Simulation summary

Within r2SCAN, ScNi4Bi [F-43m, No. 216] is found to have an ε″ (interband, 0.5 eV) of 29, an ε″ (interband, 0.75 eV) of 40, an ε″ (interband, 1 eV) of 73, an ε″ (interband, 1.25 eV) of 51, an ε″ (interband, 1.5 eV) of 41 and an ε″ (interband, 2 eV) of 36.
Y6PtP2Se3 [C2/m, No. 12] was studied in r2SCAN, where its ε″ (interband, 0.5 eV) equals 48, its ε″ (interband, 0.75 eV) equals 27, its ε″ (interband, 1 eV) equals 16, its ε″ (interband, 1.25 eV) equals 9.6, its ε″ (interband, 1.5 eV) equals 5.9 and its ε″ (interband, 2 eV) equals 4.3.
Within r2SCAN, Ti4AlC2P [P-6m2, No. 187] is found to have an ε″ (interband, 0.5 eV) of 31, an ε″ (interband, 0.75 eV) of 20, an ε″ (interband, 1 eV) of 17, an ε″ (interband, 1.25 eV) of 20, an ε″ (interband, 1.5 eV) of 21 and an ε″ (interband, 2 eV) of 17.
La2Mg15In2 [R-3m, No. 166] was studied in r2SCAN, where its ε″ (interband, 0.5 eV) equals 84, its ε″ (interband, 0.75 eV) equals 59, its ε″ (interband, 1 eV) equals 63, its ε″ (interband, 1.25 eV) equals 56, its ε″ (interband, 1.5 eV) equals 53 and its ε″ (interband, 2 eV) equals 22.
Within r2SCAN, W2Mn2Fe2GaAl [P-4m2, No. 115] is found to have an ε″ (interband, 3 eV) of 23 and an ε″ (interband, 5 eV) of 9.8.
Within r2SCAN, Ca3Zn2In3 [Cmcm, No. 63] is found to have an ε″ (interband, 3 eV) of 11 and an ε″ (interband, 5 eV) of 4.5.
Sc6Ni2Al [Immm, No. 71] was studied in r2SCAN, where its ε″ (interband, 3 eV) equals 12 and its ε″ (interband, 5 eV) equals 5.6.
Mn3GaC2 [P63/mmc, No. 194] was studied in r2SCAN, where its ε″ (interband, 0.5 eV) equals 56, its ε″ (interband, 0.75 eV) equals 28, its ε″ (interband, 1 eV) equals 23, its ε″ (interband, 1.25 eV) equals 23, its ε″ (interband, 1.5 eV) equals 23 and its ε″ (interband, 2 eV) equals 25.
VMnIrAl [F-43m, No. 216] was studied in r2SCAN, where its ε″ (interband, 0.5 eV) equals 0.49, its ε″ (interband, 0.75 eV) equals 0.75, its ε″ (interband, 1 eV) equals 2.6, its ε″ (interband, 1.25 eV) equals 10, its ε″ (interband, 1.5 eV) equals 31 and its ε″ (interband, 2 eV) equals 55.
Within r2SCAN, MgAuIn [P-62m] is found to have an ε″ (interband, 0.5 eV) of 116, an ε″ (interband, 0.75 eV) of 69, an ε″ (interband, 1 eV) of 48, an ε″ (interband, 1.25 eV) of 31, an ε″ (interband, 1.5 eV) of 24 and an ε″ (interband, 2 eV) of 20.
Within r2SCAN, Ba2Pd8P [Amm2] is found to have an ε″ (interband, 0.5 eV) of 42, an ε″ (interband, 0.75 eV) of 34, an ε″ (interband, 1 eV) of 30, an ε″ (interband, 1.25 eV) of 28, an ε″ (interband, 1.5 eV) of 22 and an ε″ (interband, 2 eV) of 19.
Within r2SCAN, YPd3Cu8 [P3m1, No. 156] is found to have an ε″ (interband, 0.5 eV) of 121, an ε″ (interband, 0.75 eV) of 49, an ε″ (interband, 1 eV) of 32, an ε″ (interband, 1.25 eV) of 29, an ε″ (interband, 1.5 eV) of 25 and an ε″ (interband, 2 eV) of 21.